The band of the antisymmetric deformation of CH3 bonded to C (mixed with the scissor of CH2 bonded to C and N; 4 modes per cell) at the reacting site after the step O-SiMe3* + SiH2(NEt2)2 → O-SiH2(NEt2)* + SiMe3(NEt2) (earlier: SiMe3(NMe2) binds at O-H and loses NMe2 as HNMe2) on α-cristobalite SiO2(101) slab bearing 4.9 single silanols (≡Si-OH) per square nanometer of surface (slab model with a cell area of 1.6 nm²) was studied in rev-vdW-DF2 (remark: such values missed their lab check in r2SCAN+rVV10; the product may have lower forms), where its harmonic vibrational frequency (intensity-weighted average) equals 1446 cm^-1.